[DFT-r2SCAN] InAl5P4Sb2 (P3m1), Te substituting for Sb (next to 1 Al and 3 In), 1 in 6: substitution energy = 0.01 eV
[DFT-HSE06] ordered In0.5Al0.5N (Pmm2, #25), cadmium on the indium site (Cd_In) (site 1 of 2), 1 out of 12 (remark: doubtful: it includes the strain energy of another functional's geometry): substitution energy = 2.58 eV